DFT results

Crystal, Symmetry, System, Theory, Remark, Result
BaScP, "P4/nmm, tetragonal", "neutral antisite scandium on the barium sublattice, 24 atoms/cell", HSE06, -, N(E) within ~0.4 eV of EF 0.609 states/eV per atom
Mn2Co, I41/amd, "(001) surface, 20.8 Å film", MEAM (force field), not the ground state, E_surf 1.81 J/m2
BaSi2 (barium disilicide), "R-3m, rhombohedral", "germanium at the silicon position (site 2 of 2), 1 of 16 replaced", r2SCAN, -, length of lattice vector a 4.034 Å; unit-cell parameter c 34.01 Å; avg. dopant–NN distance (3 neighbors) 2.486 Å; relative change in volume per atom 0.583 %
CsS3, "P-1, triclinic", -, LDA, doubtful: it includes the strain energy of another functional's geometry, formation enthalpy -0.67 eV atom⁻¹